Computed values

a-Ga-Zn-O (cation ratio Ga:Zn = 5:1), O atom (neighbours Ga at 1.81 Å (which has 4 O), Ga at 1.92 Å (5 O), Zn at 2.02 Å (4 O)), non-defective cell, melt-quench realization 5, spectrum broadened by 1 eV, photon energies calibrated using the experimental ZnO peak by LAK with a full core hole on r2SCAN geometries (remark: such values missed their lab check; a learned potential made the glass) -> O K-edge onset energy (σ = 0.25 Mb) 532.10 eV, normalized first moment of the O K-edge XAS spectrum over 528–548 eV 538.80 eV, O K-edge XANES peak energy (peak 1 of 3) 534.4 eV, position of the 2nd of 3 oxygen K-edge absorption peaks 540.2 eV, E_peak (O K-edge absorption, peak 3 of 3) 543.9 eV